Simulation summary

Crystal & Case & Method & Remark & Trap energy above the monoclinic HfO$_2$ valence band, 0/-1 transition [eV] \\
\hline
Si on Hf's site near the interface of monoclinic HfO2(001) on amorphous SiO2 & in monoclinic HfO$_2$, 0.4 Å from interface 2, at a 7-O coordinated site & r2SCAN & one site in one model; one charge is only metastable; includes a wider rearrangement of the stack; the same calculation in HSE06 missed its lab check & 4.68 \\